SnRh2As (P2_1/c) by r2SCAN meta-GGA -> magnetic moment 0.0 μB/atom
Ta3Hf2Si4 (P2_1/c) by r2SCAN meta-GGA -> bulk modulus B0 195 GPa